Computed values

At the G0W0+BSE level, LaZrTaO6 in P-31c, No. 163 (remark: doubtful) shows a binding energy of the lowest direct exciton of 0.783 eV, an energy of the lowest bright exciton of 5.684 eV and a refractive index at 589 nm with excitons of 2.086. According to HSE06, Ge3S3Se2Te in P3m1 (on the lattice of Hf3S3Se2Te) has a density of states within about 0.2 eV of the Fermi level of 0.276 states/eV per atom. At the HSE06 level, TiPtNiZn in I-4m2, No. 119 (uniaxial strain ∥ [100]: -0.75%) (remark: without LO-TO splitting) shows a top optical phonon of 279 cm-1. According to HISS+SOC, stannite Cu2HgSiTe4 in I-42m (+1% biaxial strain in the (110) plane) has a calculated smallest direct gap of 0.950 eV, an energy relative to the unstrained cell of 1.820 meV/atom and a mean in-plane stress, positive in tension of 1.043 GPa. At the HSE03 level, Nb2WMo2 in I4/mmm, No. 139 shows a calculated band gap of 0.00 eV. According to HSE06, AlSe in Fm-3m, No. 225 has a volume of 19.9 Å³/atom. At the HSEsol level, MgCdSTe in P3m1 (+1% uniaxial strain along [0001]) shows a lowest optical phonon at the zone centre (negative if imaginary) of 40.81 cm⁻¹. At the PBEsol level, InSbO4 in C2/m shows a volume of 14.3 Å³/atom. According to r²SCAN, AuCd-type NbPt (uniaxial strain ∥ [001]: -1.6%) has a lattice constant a of 4.648 Å, a lattice constant b of 2.800 Å, a lattice constant c of 4.951 Å, a density of 14.84 g/cm³, a mean distance to the nearest neighbour of 2.800 Å and a shortest distance from Pt to its first shell of neighbours of 2.800 Å. According to PBEsol, Ba2Pt in R-3m, No. 166 has an elastic constant C13 of 8.77 GPa, an elastic constant C33 of 14.63 GPa, an elastic constant C44 of 4.44 GPa, a Drude plasma energy (mean over directions) of 2.586 eV, a Drude plasma energy (in the basal plane) of 2.607 eV and a Drude plasma energy (along c) of 2.545 eV. According to rVV10, SnTi2S6 in C2/m has a lowest optical phonon at the zone centre (negative if imaginary) of 41.99 cm⁻¹. According to rSCAN, Pd2Si in Fm-3m, No. 225 has an energy of formation of -0.60 eV/atom. Experiment gives Pd2Si (P-62m) a formation enthalpy of -240.2 kJ/mol. At the r²SCAN level, Ta2W3N5 in P-6m2, No. 187 (remark: doubtful) shows a resistivity from phonons at 300 K (in the basal plane) of 57.34 μΩ cm, a resistivity from phonons at 300 K (along c) of 66.87 μΩ cm, an electron-phonon coupling constant λ of 1.748 and an electrons' mean free path at 300 K of 1.950 nm. According to vdW-DF-cx, Mg4IrCu in I422, No. 97 (remark: without LO-TO splitting) has a top optical phonon of 323 cm-1. According to HSE06, Au5Ag in Cmmm, No. 65 (uniaxial strain ∥ [010]: -1%) has a density of states within about 0.2 eV of the Fermi level of 0.228 states/eV per atom. At the WC level, MgSrRh4 in F-43m shows a density of states within about 0.2 eV of the Fermi level of 1.148 states/eV per atom.